r²SCAN+U run on Rb2FeF5 (rubidium iron fluoride) [Pnma], temperature: 300 K finished: phonon frequency below which 50% of the heat is carried = 41 cm^-1, phonon frequency below which 90% of the heat is carried = 228 cm^-1
r²SCAN+U run on Ba6Ni5O15 (barium nickel oxide) [R32], temperature: 300 K finished: phonon frequency below which 50% of the heat is carried = 40 cm^-1, phonon frequency below which 90% of the heat is carried = 157 cm^-1